crystal	case	functional	remark	quadrupole coupling C_Q of ⁷¹Ga [MHz]	field-gradient asymmetry η
a-InGaZnO<sub>4</sub> model prepared by cooling at 3 K/ps	Ga atom (bonded to 5 O; 3.43 Å from the defect) at an O vacancy (charge 0; the missing O was bonded to 3 In; nearest metals In at 1.9 Å, In at 2.0 Å, In at 2.1 Å, Zn at 2.9 Å and Ga at 3.4 Å)	r2SCAN meta-GGA	such values missed their lab check; a learned potential made the glass	-20.9	0.76